First-principles data

1. Ti4GaSi7 [I-4m2, No. 119], (114)-oriented surface: DFT-r2SCAN surface energy 1.8 J m-2
2. TiTaSe [P4/nmm, No. 129]: optB86b-vdW magnetic moment per atom 0.0 Bohr magnetons per atom
3. HfPd4Au4 [I4/mmm, No. 139], (110)-oriented surface: RPBE work function 4.7 eV
4. Ca7CrSn4Se16 [C2/m]: HSEsol crystallographic density Dx 4.60 g/cm³, decomposition energy (negative if stable) 68 meV per atom
5. CsTbMgTe3 [Cmcm], start: r²SCAN: G₀W₀@r²SCAN (remark: 4f levels left out) minimum direct gap from r²SCAN-based G₀W₀ 3.24 eV, energy of the minimum direct gap above Eg in r²SCAN-based G₀W₀ 0.12 eV
6. MgHfCu4 [F-43m], (110) surface: DFT-r2SCAN work function 4.3 eV
7. Li2NiOF2 [P4/nmm, No. 129]: r²SCAN+rVV10 atomic volume 8 Å^3/atom
8. Cd2P3Cl [C2/c, No. 15]: HSE06 with spin-orbit coupling where it matters, averaged at 300 K, over all directions HSE06 mean hole effective mass mh* 0.56 m_0